Simulation summary

Compound	Symmetry	System	Method	Energy of formation [eV/atom]	measured
LiBa2Si3	P6/mmm	-	GGA-PBE	-0.42	-
AcRh6GaGe3	Amm2	-	r²SCAN	-0.74	-
ZrNi2P2	I4/mmm	-	r²SCAN	-0.91	-
AcIrGe	P4/nmm	-	r2SCAN+rVV10	-0.76	-
MnRhP	P-62m	-	r²SCAN	-0.74	-
NaZr2Pt3	Cmcm	spin-unpolarized	r2SCAN+rVV10	-0.83	-
BaIrBe2	P6/mmm	-	r²SCAN	-0.21	-
Th2Mo	I4/mcm	-	r2SCAN+rVV10	0.23	-
KPaF6	Cmme	-	r²SCAN	-3.90	-
beta-Li5AlO4	-	-	r²SCAN	-2.39	-
TiSnF6	P-1	-	r2SCAN+rVV10	-3.24	-
InSiAsO6	P312	-	r²SCAN	-2.05	-
Be2SiO4	R-3	-	GGA-PBEsol	-2.84	formation enthalpy = -2149.3 kJ/mol, or -3.1823 eV/atom (298.15 K)
TlBi(AsO4)2	I-4	-	r²SCAN	-1.27	-
NpCu4Al8	I4/mmm	-	r²SCAN	-0.33	-
Rh2TiTe4	C2/m	-	r2SCAN+rVV10	-0.58	-